{"formula": "cubic boron phosphide", "case": "B-site Ba, using elemental reference phases for the atomic chemical potentials", "xc": "HSE06 hybrid DFT", "remark": "not converged with the cell's size; not checked against measurements", "formation energy at the VBM for charge state +1 [eV]": 8.70}